{"compound": "Ti3RuZn4", "space_group": "#123", "method": "MACE-MPA-0 (machine-learned potential)", "compression modulus [GPa]": 103}
{"compound": "B2 CoGa", "space_group": "#221", "system": "-1% uniaxial strain along [001]", "method": "DFT-r2SCAN", "density [g/cm3]": 9.309, "⟨dNN⟩ [angstrom]": 2.461, "shortest bond length from Ga to its first coordination sphere [angstrom]": 2.461, "maximum distance from Ga to its first-shell neighbors [angstrom]": 2.461, "average transverse strain [%]": 0.381}
{"compound": "In5P4As", "space_group": "#82", "method": "DFT-r2SCAN", "directionally averaged hole effective mass (harmonic mean) [m₀]": 0.140}
{"compound": "Fe2Co2Ni3Pt", "space_group": "#69", "method": "EAM (force field)", "compression modulus [GPa]": 176}
{"compound": "B2Al3P2As3", "space_group": "#160", "method": "HLE17", "calculated minimum direct band gap [eV]": 0.900}
{"compound": "Ag2GeTe2Se", "space_group": "Cmc21", "method": "MACE-MPA-0 (machine-learned potential)", "G_VRH [GPa]": 9.90, "Young's modulus (Voigt–Reuss–Hill average) [GPa]": 27.17, "ν_VRH": 0.372, "longitudinal sound speed in the polycrystalline material [km s⁻¹]": 2.933, "shear sound speed (polycrystalline) [km s⁻¹]": 1.323, "θD from elastic constants [K]": 142.2}
{"compound": "CdHgSe2", "space_group": "#115", "method": "DFT-PBEsol", "volume per atom [A^3/atom]": 29}
{"compound": "Ag2In2STe3", "space_group": "#5", "system": "at 1.5 GPa", "method": "SevenNet-l3i5 (machine-learned potential)", "volume per atom [A^3/atom]": 31}
{"compound": "Ca2Ni4B4ON", "space_group": "#65", "method": "DFT-PBEsol", "θD from elastic constants [K]": 626.6}
{"compound": "HfTaCd", "space_group": "#129", "system": "on the lattice of HfTaAg", "method": "DFT-HSE06", "calculated electronic band gap [eV]": 0.0}
{"compound": "Ga7NP3As3", "space_group": "#160", "method": "PET-OMat-S (machine-learned potential)", "compression modulus [GPa]": 71}
{"compound": "CsNaPH", "space_group": "#156", "method": "rMGGAC", "electron effective mass m* [m₀]": 0.42}
{"compound": "LaNiAs", "space_group": "#194", "method": "DFT (LDA)", "formation energy from the elements [eV atom⁻¹]": -1.1}
{"compound": "Rb2SeF6", "space_group": "#225", "method": "PET-MAD-S 1.6 (machine-learned potential)", "formation energy from the elements [eV atom⁻¹]": -2.4}
{"compound": "SrPbBr2Cl2", "space_group": "P-4m2", "method": "PET-OMAD-S (machine-learned potential)", "remark": "doubtful: the cell and its end members may not have kept one structure", "alloy formation enthalpy from the P4/mmm parent compounds SrPbCl4 and SrPbBr4 [meV atom⁻¹]": 10.25}
{"compound": "Mg3Pd2AuGa3", "space_group": "P-62m", "method": "DFT-r2SCAN", "phonon contribution to the basal-plane electrical resistivity at 300 K [uOhm cm]": 14.02, "phonon-limited resistivity along the c axis at 300 K [uOhm cm]": 19.94, "dimensionless electron–phonon coupling λel-ph": 0.382, "electron mean free path at 300 K [nm]": 10.85}